Calculations on a Hf atom (bonded to 4 O at 2.08 to 2.29 Å and 2 W at 3.04 to 3.12 Å; 2.2 Å from the defect's centre; 2.4 Å into the orthorhombic Hf0.5Zr0.5O2 from the electrode's outer plane that the polarization points towards) at an O vacancy (2.0 Å into the orthorhombic Hf0.5Zr0.5O2 from the electrode's outer plane that the polarization points towards) in a stack of orthorhombic Hf0.5Zr0.5O2 between W(001) electrodes with LAK ΔSCF on r2SCAN geometries (remark: atoms' shifts narrowly missed their lab check; one small model of the interface; a final state screened by an electron from the metal, up to 1 eV under the poorly screened one; the oxide's binding energies are probably too high) yield a Fermi-referenced Hf 4f binding energy of the solid minus the vacuum-referenced value for HfF4 gas of -9.38 eV.
With DFT (r2SCAN), we obtain for a Ga atom (bonded to 5 O; 3.51 Å from the defect) at an O vacancy (charge 0; the missing O was bonded to 4 Ga; nearest metals Ga at 1.5 Å, Ga at 2.0 Å, Ga at 2.3 Å, Ga at 2.4 Å and Ga at 3.3 Å) in amorphous In-Ga-O with In:Ga = 1:5 (remark: such values missed their lab check; a learned potential made the glass) a ⁷¹Ga C_Q of -21.7 MHz and an electric-field-gradient (EFG) asymmetry η of 0.72.
With optB88-vdW//rev-vdW-DF2, we obtain for the reaction MoH2Cp2* → MoH2(cyclo[CCHCHCHCH])(Cp)* + H* on Mo/Si-terminated tetragonal MoSi2(110) (remark: the same calculation in rev-vdW-DF2 missed its lab check) an activation barrier relative to the adsorbed reactant of 0.53 eV and a transition-state energy referenced to the vapour-phase reactant of -2.30 eV.
With hybrid DFT (HSE06), we obtain for a N vacancy defect complexed with Al on the B site in h-BN (#194) (defect charge 0, spin quantum number S = 1/2, quasi-C2 symmetry, lattice fixed at experiment) a spin population summed over all Al atoms of 0.12 electrons, a spin population summed over all B atoms of 0.75 electrons and a spin population summed over all N atoms of 0.13 electrons.